Simulation summary

clean Cr2O3(01-12), reaction Cr* + ZrCl4(g) → [1 Zr in Cr's place, with 1 Cl adsorbed]* + CrCl3(g) at a top Cr atom (originally bonded to 5 O), simulation cell with a 1.32 nm² cross-section parallel to the surface | ωB97M-V//r2SCAN+rVV10 (remark: not checked against measurements) | reaction energy of the conversion -0.44 eV
clean CaO(100), reaction Ca* + Ga(CH3)3(g) → [1 Ga in Ca's place, with 1 CH3 adsorbed]* + Ca(CH3)2(g) at a top Ca atom (originally bonded to 5 O), simulation cell with a 1.37 nm² cross-section parallel to the surface | HSE06-D3(BJ)//r2SCAN+rVV10 (remark: not checked against measurements) | reaction energy of the conversion 4.24 eV
pristine α-Al2O3(0001), reaction Al* + GaCl3(g) → [1 Ga in Al's place]* + AlCl3(g) at a top Al atom (originally bonded to 3 O), simulation cell with a 1.37 nm² cross-section parallel to the surface | RPBE//r2SCAN+rVV10 (remark: not checked against measurements) | reaction energy of the conversion 1.23 eV
amorphous SiO2 with a free OH coverage of 1.4 per nm², reaction Si* + 2 BBr3(g) → [2 B in Si's place, with 2 Br adsorbed]* + SiBr4(g) at a top Si atom (originally bonded to 4 O), simulation cell with a 1.45 nm² cross-section parallel to the surface | RPBE//r2SCAN+rVV10 (remark: not checked against measurements; a state may be metastable; another Si also takes a fifth neighbour, which the equation doesn't show; one patch of a glass that a learned potential made; the site is in a strained three-membered ring; the surface is metastable, as it has a lower form) | reaction energy of the conversion -2.23 eV